Calculated properties

SnSc2Rb2S6 (C2/m); r2SCAN+rVV10; nearest-neighbour Sn–S distance 2.57 Å; nearest-neighbour Sc–S distance 2.60 Å; nearest-neighbour Rb–S distance 3.28 Å
PbCu2(SeO3)3 (P-1); r2SCAN meta-GGA; nearest-neighbour Se–O distance 1.69 Å; nearest-neighbour Cu–O distance 1.92 Å; nearest-neighbour Pb–O distance 2.42 Å
MnBiSe3 (P21/m); r2SCAN+rVV10; nearest-neighbour Mn–Se distance 2.52 Å; nearest-neighbour Bi–Se distance 2.82 Å
GaPd8Ta2 (Immm); r2SCAN meta-GGA; nearest-neighbour Pd–Ga distance 2.38 Å; shortest Pd–Pd bond length 2.68 Å; nearest-neighbour Ta–Pd distance 2.71 Å